DFT results

According to BEEF-vdW, rhombohedral Mo2TiTe6 (R-3) has a N(E) within ~0.4 eV of EF of 0.577 states/eV per atom.